Calculations on monoclinic manganese molybdate (MnMoO4) (P2/c, No. 13) with DFT (r2SCAN) (remark: not the ground state) yield a magnetization M of 0.49 Bohr magnetons per atom.

With DFT-PBEsol, we obtain for the monoclinic Co1 Fe1(001) surface (P2/c, No. 13) (3.4 Å slab) a magnetization M of 2.31 Bohr magnetons per atom.

Calculations on monoclinic chromium thiophosphate (CrPS4) (C2/m, No. 12) with DFT (r2SCAN) yield a magnetization M of 0.50 Bohr magnetons per atom.

Calculations on a (111)-oriented film of nickel (Ni) (approximately 10 Å thick, with Ag on the outermost Ni sites) with DFT-PBE yield a magnetization M of 0.34 Bohr magnetons per atom.

Calculations on orthorhombic Co1 Rh1 (Amm2, No. 38) with DFT-PBE yield a magnetization M of 1.04 Bohr magnetons per atom.

With AM05, we obtain for the orthorhombic O4 Ti1 V1(100) surface (Cmmm, No. 65) (9.8 Å slab) a magnetization M of 0.17 Bohr magnetons per atom.

With WC, we obtain for a (001)-oriented film of Fe2 Mg1 O3 (ca. 13 Å thick) a magnetization M of 1.32 Bohr magnetons per atom.

With rVV10, we obtain for an atomically thin sheet of trigonal manganese(III) chloride (MnCl3) (P3212, No. 153) (1L nanosheet) (remark: not the ground state) a magnetization M of 1.00 Bohr magnetons per atom.

With DFT-PBE, we obtain for the bcc iron(001) surface (8.5 Å slab) a magnetization M of 2.66 Bohr magnetons per atom.

With DFT-PBE, we obtain for rhombohedral Al2 Bi1 O6 Ti1 (R3, No. 146) a magnetization M of 0.10 Bohr magnetons per atom.

Calculations on the orthorhombic Ni1 O2 Sr1(001) surface (Cmcm, No. 63) (7.4 Å slab) with DFT-PBEsol yield a magnetization M of 0.25 Bohr magnetons per atom.

Calculations on orthorhombic Co1 Fe2 Ni1 (Pmmm, No. 47) with DFT (r2SCAN) yield a magnetization M of 1.96 Bohr magnetons per atom.

Calculations on a (10-11) film of TiO (about 7 Å thick, with N for the outermost O) with DFT (LDA) yield a magnetization M of 0.00 Bohr magnetons per atom.

With DFT-PBEsol, we obtain for the orthorhombic Fe3 Mn1(010) surface (Cmmm, No. 65) (3.9 Å slab) (remark: doubtful) a magnetization M of 1.65 Bohr magnetons per atom.

With WC, we obtain for the NiAs-type chromium monotelluride(11-20) surface (4.1 Å slab) a magnetization M of 2.00 Bohr magnetons per atom.

Calculations on cubic Fe1 Ni6 Pt1 (Fm-3m, No. 225) with revPBE yield a magnetization M of 0.87 Bohr magnetons per atom.

Calculations on a sheet of VCrO2Cl2 (Pmm2) (2 layers) with PBEsol+U yield a magnetization M of 0.83 Bohr magnetons per atom.

With DFT-PBEsol, we obtain for monoclinic Cu2 Ni2 Ru1 (C2/m, No. 12) a magnetization M of 0.37 Bohr magnetons per atom.

Calculations on the (001) surface of EuTe (Fm-3m) (9.6 Å film) with DFT (LDA) yield a magnetization M of 3.49 Bohr magnetons per atom.

Calculations on a (100) film of MnCoF4 (about 10 Å thick ({110} on the underlying tetragonal axes)) with HSE03 (remark: not the ground state) yield a magnetization M of 1.33 Bohr magnetons per atom.

Calculations on orthorhombic chromium oxybromide (CrOBr) (Pmmn, No. 59) with DFT (LDA) yield a magnetization M of 1.00 Bohr magnetons per atom.

Calculations on Fe3Co4Ni (Amm2) with DFT-PBE yield a magnetization M of 1.80 Bohr magnetons per atom.

With DFT (LDA), we obtain for the (0001) surface of CoNi3 (P63/mmc) (6.0 Å film) a magnetization M of 0.94 Bohr magnetons per atom.

Calculations on cubic Ga1 Mo4 S8 (F-43m, No. 216) with HSE03 yield a magnetization M of 0.08 Bohr magnetons per atom.

With DFT-PBEsol, we obtain for orthorhombic Mn1 S3 Sc2 (Immm, No. 71) (remark: not the ground state) a magnetization M of 0.69 Bohr magnetons per atom.

With DFT-PBE, we obtain for the NiAs-type chromium antimonide(10-10) surface (13.9 Å slab) a magnetization M of 1.45 Bohr magnetons per atom.

Calculations on TiVWNbO8 (Pmmm) with rSCAN yield a magnetization M of 0.25 Bohr magnetons per atom.

Calculations on rhombohedral Cd1 Ir1 O6 Sr3 (R-3c, No. 167) with DFT (LDA) yield a magnetization M of 0.07 Bohr magnetons per atom.

With DFT (r2SCAN), we obtain for the orthorhombic Fe1 Ni2 Pt1(110) surface (Pmmm, No. 47) (4.2 Å slab) a magnetization M of 1.31 Bohr magnetons per atom.

Calculations on a (100)-oriented film of lithium vanadium oxyfluoride (Li2VO2F) (thickness ≈ 9 Å, indices referred to the ordered cell, Ni substituted for the outermost V) with DFT-PBEsol yield a magnetization M of 0.16 Bohr magnetons per atom.

Calculations on the (001) surface of FeB (Pnma) (7.9 Å film) with DFT (LDA) yield a magnetization M of 0.86 Bohr magnetons per atom.

With DFT-PBE, we obtain for the L10 NiPd(110) surface (7.7 Å slab) a magnetization M of 0.59 Bohr magnetons per atom.